Computed values

Crystal	Symmetry	System	Theory	Result	experiment
cubic perovskite MnTlF3	-	+0.75% axial strain in the [001] direction	r2SCAN	max. atomic spin moment ms 4.578 μ_B; total energy per atom referenced to zero strain 0.180 meV/atom; σ (uniaxial, tension positive) 0.678 GPa	unstrained MnTlF3 (cubic perovskite, Pm-3m): ordered moment = 4.9 μB (for Mn, 4.2 K, neutron diffraction)
spinel TiFe2O4	Fd-3m	-	PBE	max. atomic spin moment ms 3.502 μ_B	TiFe2O4 (phase not stated): ordered moment = 4.2 μB (for Fe, 4.2 K)